First-principles data

β-Si<sub>3</sub>N<sub>4</sub>(0001) with 6.0 NH<sub>2</sub>/nm² and 6.0 NH/nm², band of the symmetric N-H stretch of weakly hydrogen-bonded NH2 bonded to Si (4 modes per cell) at the reacting site before the step N-MoF5* + NH3 → N-MoF4(NH2)* + HF (earlier: MoF6 binds at N-H and loses F as HF; one surface proton had also moved), 1.5 nm² cell by rev-vdW-DF2 (remark: such values missed their lab check in r2SCAN+rVV10) => ω<sub>harm</sub> (intensity-weighted mean) 3413 cm^-1
α-alumina, La<sub>Al</sub>–C<sub>O</sub> complex, charge 0, C1 symmetry, local vibrational mode: the 2nd highest of 2, mainly a stretch of Al-C by RPBE at r2SCAN's lattice (remark: its lab check passed, but had no case like this; may lie within the host's longitudinal optical band) => ν<sub>harm</sub> 880 cm^-1
α-quartz SiO2 (P3221), Mg on Si's site next to interstitial H, charge -1, C1 symmetry, local vibrational mode: the 3rd highest of 3, mostly of atoms other than the defect's H, in a phonon gap by RPBE at r2SCAN's lattice (remark: its lab check passed, but had no case like this) => vibrational wavenumber in the harmonic approximation using a cell with 72 sites and a single k point 880 cm^-1
H-terminated Si(111) (one H per surface Si atom), band of the N-C stretch of CH3 bonded to N (mixed with the C-C stretch of CH3 bonded to C; 3 modes per cell) at the reacting site after the step Si-H* + Hf(NEtMe)4 → Si-Hf(NEtMe)3* + HNEtMe, 1.2 nm² cell by rev-vdW-DF2 (remark: the product may have lower forms) => ω<sub>harm</sub> (intensity-weighted mean) 962 cm^-1
fluorinated monoclinic HfO2(-111), with 18.3 F per nm², band of the Hf-F stretch of F bonded to three Hf (mixed with the skeletal bend at Hf bonded to five F and four O; skeletal bend at Hf bonded to four F and three O; 5 modes per cell), 1.3 nm² cell by r2SCAN+rVV10 (remark: such values missed their lab check in r2SCAN+rVV10; less sure, as it couples to atoms that were held) => ω<sub>harm</sub> (intensity-weighted mean) 382 cm^-1
Ge(100)-(2×1), with one OH and one H on each dimer, and every OH on the same side of the row, band of the Ge-O stretch of O bonded to Ge and Hf (mixed with the Hf-O stretch of O bonded to Ge and Hf; the higher in wavenumber of 2 such; one mode per cell) at the reacting site after the step O-H* + Hf(NMe2)4 → O-Hf(NMe2)3* + HNMe2, 1.3 nm² cell by rev-vdW-DF2 (remark: the product may have lower forms) => ν̃_harm 834 cm^-1
β-gallium oxide, O<sub>i</sub>–H<sub>i</sub> complex, charge +1, at a 3-fold site of O, C1 symmetry, local vibrational mode: the 2nd highest of 4, a bend or wag of H across its bond to O by DFT (r2SCAN) => ν<sub>harm</sub> 1281 cm^-1, vibrational wavenumber in the harmonic approximation using a cell with 80 sites and a single k point 1283 cm^-1, harmonic frequency with the defect's H replaced by D 927 cm^-1
w-aluminum nitride, H<sub>i</sub>–H<sub>i</sub> complex, charge 0, C3v symmetry, local vibrational mode: the 2nd highest of 3, a rattling of H2 mixed with its rotation, which is far from harmonic, 2-fold degenerate by DFT (r2SCAN) => ν<sub>harm</sub> 1298 cm^-1, wavenumber ν̃ in the harmonic approximation from the smaller displacement set of the XC functional comparison 1300 cm^-1, wavenumber ν̃ in the harmonic approximation for ²H on both H sites of the defect 946 cm^-1
4H-SiC(0001) surface with each topmost Si atom terminated by one H, band of the Si-H stretch of SiH bonded to three C (5 modes per cell) at the reacting site before the step Si-H* + MoO2Cl2 → Si-MoO2Cl* + HCl, 1.0 nm² cell by DFT (PBEsol) => ω<sub>harm</sub> (intensity-weighted mean) 2120 cm^-1